Relaxed structures from a DFT study of the gas-phase ligand exchange Al(CH3)2Cl + BBr3 → Al(CH3)BrCl + BBr2CH3

They can include metastable forms and fragments. Learned potentials proposed many of the starting structures.

A free molecule (1 Al, 1 Br, 1 C, 1 Cl and 3 H atoms, singlet), relaxed in ωB97X-D3(BJ):
7
pbc="F F F"
Al 0.149 0.583 -0.727
Br -0.667 0.169 -2.772
C -0.154 -0.594 0.767
H 0.8 -1.034 1.104
H -0.843 -1.414 0.515
H -0.568 -0.035 1.622
Cl 1.282 2.325 -0.509

The products' complex (1 Al, 1 B, 3 Br, 2 C, 1 Cl and 6 H atoms, singlet), relaxed in ωB97X-D3(BJ):
14
pbc="F F F"
Al -1.248 -0.507 -0.036
C 2.136 0.563 1.414
H 1.405 0.108 2.098
H 2.39 1.566 1.792
H 3.055 -0.045 1.432
C -2.588 -0.753 -1.396
H -3.513 -0.212 -1.137
H -2.849 -1.819 -1.503
H -2.239 -0.386 -2.374
Cl -1.53 -1.064 1.97
Br 0.943 -1.269 -0.712
B 1.597 0.668 -0.054
Br -0.281 1.708 -0.051
Br 2.721 1.439 -1.442
